{"compound": "Si0.5Ge0.5(100) 2×1 with a single F bonded to each dimer atom", "system": "etch step (*Ge)2(*SiF)GeF + F2(g) → (*Ge)(*SiF)GeF2 + *GeF (F2 breaking the Ge-Ge back bond), lateral cell area of 1.22 nm²", "method": "r2SCAN+rVV10", "remark": "one random arrangement of the alloy", "length of the new Ge-F bond in the product (shorter of two) [Å]": 1.72, "length of the new Ge-F bond in the product (longer of two) [Å]": 1.80}
{"compound": "F-terminated Si(100)-(2×1), one F per dimer atom", "system": "etch step (*Si)2(*SiF)GeF + F(g) → (*Si)2GeF2 + *SiF• (F• breaking the Ge-Si dimer bond, from the Ge side; Ge in place of the reacting Si atom), lateral cell area of 1.18 nm²", "method": "r2SCAN+rVV10", "length of the new Ge-F bond in the product [Å]": 1.76}
{"compound": "Ge(100)-(2×1):F with one F per dimer atom", "system": "etch step (*Ge)2(*GeF)GeF + HF(g) → (*Ge)2GeF2 + *GeHF (HF breaking the Ge-Ge dimer bond), periodic slab with a lateral area of 1.28 nm²", "method": "r2SCAN+rVV10", "length of the new Ge-F bond in the product [Å]": 1.77, "length of the new Ge-H bond in the product [Å]": 1.52}